LaRhIn2(010) surface (Cmcm) was studied in r²SCAN+rVV10, where its work function equals 3.2 eV.